Computed values

compound	symmetry	system	method	remark	result
orthorhombic Ti4TaCN4	Imm2	-	PBE	-	density of states within about 0.2 eV of the Fermi energy 0.413 states/eV per atom
NbW2CN2	C2	+0.75% shear strain between [100] and [010]	LDA	-	density of states within about 0.2 eV of the Fermi energy 0.296 states/eV per atom
tetragonal TaMoN	P4/nmm	(110) in-plane biaxial strain of -1.5%	r2SCAN	-	density of states within about 0.2 eV of the Fermi energy 0.244 states/eV per atom; E_strained − E_unstrained 12.74 meV per atom; mean biaxial stress (tension positive) -11.06 GPa
tetragonal CaCo2ZrO6	P4/mmm	-	PBE	doubtful	density of states within about 0.2 eV of the Fermi energy 0.414 states/eV per atom
orthorhombic FeCoPdNi	Pmmm	-	PBEsol	-	density of states within about 0.2 eV of the Fermi energy 0.744 states/eV per atom; spin polarization near the Fermi level -58.17 %; maximum atom-resolved spin moment 2.851 Bohr magnetons
orthorhombic AgCu5Sn2	Pmm2	-	PBEsol	-	density of states within about 0.2 eV of the Fermi energy 0.249 states/eV per atom
monoclinic TaPtSe4	P2/m	in the unit cell of TaPtS4	optB88-vdW	-	density of states within about 0.2 eV of the Fermi energy 0.607 states/eV per atom
HgTiNSb	P3m1	-	PBEsol	doubtful	density of states within about 0.2 eV of the Fermi energy 0.122 states/eV per atom
hexagonal Zr4InAlN2	P-6m2	(0001) in-plane biaxial strain of -2%	PBEsol	-	density of states within about 0.2 eV of the Fermi energy 0.382 states/eV per atom; E_strained − E_unstrained 11.61 meV per atom; mean biaxial stress (tension positive) -5.824 GPa
monoclinic PtNi3GeSi3	Pm	shear strain of +4.5% between the [010] and [100] directions	LDA	-	density of states within about 0.2 eV of the Fermi energy 0.299 states/eV per atom; E_strained − E_unstrained 9.340 meV per atom; tangential stress 5.203 GPa
trigonal TaMo2N3	P-3m1	-	WC	-	density of states within about 0.2 eV of the Fermi energy 0.565 states/eV per atom
orthorhombic TaTi3N4	Pmm2	-	PBEsol	-	density of states within about 0.2 eV of the Fermi energy 0.654 states/eV per atom; spin polarization near the Fermi level 5.85 %; maximum atom-resolved spin moment 0.432 Bohr magnetons
tetragonal Ta2RuFe	P4/mmm	-	RPBE	-	density of states within about 0.2 eV of the Fermi energy 0.648 states/eV per atom; mean Fermi speed 3.817 10⁵ m/s; spin polarization near the Fermi level 37.69 %; maximum atom-resolved spin moment 1.523 Bohr magnetons
rhombohedral Zn2CuGeO4	R3m	-	PBEsol	-	density of states within about 0.2 eV of the Fermi energy 0.362 states/eV per atom
CoNiAl	Cm	+1% biaxial strain in the (001) plane	PBE	-	density of states within about 0.2 eV of the Fermi energy 0.896 states/eV per atom; spin polarization near the Fermi level -35.40 %; maximum atom-resolved spin moment 0.663 Bohr magnetons; E_strained − E_unstrained 1.595 meV per atom; mean biaxial stress (tension positive) 2.510 GPa
Ti3VSi4	Pmmm	+3% biaxial strain in the (010) plane	r2SCAN	doubtful: the average over energy may be far from the value at the Fermi level itself, and can even change the other way	density of states within about 0.2 eV of the Fermi energy 0.646 states/eV per atom